Calculated properties

Within DFT-LDA, TiAg4Te2S2 (C2) (remark: doubtful: it includes the strain energy of another functional's geometry) is found to have an energy of mixing from Ag4TiTe4 and Ag4TiS4 in the I-42m structure of 2.522 meV/atom.